First-principles data

monoclinic hafnia (P21/c, #14), pair made of N incorporated on the O sublattice and a Cu interstitial (N_O–Cu_i), charge state +2, at the O site coordinated by 3 Hf at 2.04–2.14 Å by r2SCAN => Bader charge of O (mean over 2 atoms 2.1 Å from the defect's centre) -1.19 e, Bader charge of Hf (one atom 2.2 Å from the defect's centre) 2.58 e, Bader charge of Hf (one atom 2.4 Å from the defect's centre) 2.64 e, Bader charge of Hf (one atom 2.6 Å from the defect's centre) 2.63 e, Bader charge of O (mean over 2 atoms 2.7 Å from the defect's centre) -1.35 e, Bader charge of O (one atom 2.8 Å from the defect's centre) -1.24 e